DFT results

AlN in the flat-layer P6_3/mmc-type hexagonal structure (planarity imposed), with Zn on 16.7% and Si on 16.7% of cation sites (on a wurtzite-phase (0001) template at -3% epitaxial strain, single quasirandom Al32Zn8Si8N48 supercell) was studied in r2SCAN+rVV10 (remark: not checked against measurements), where its total energy relative to the wurtzite-structure film equals 688.6 meV per formula unit.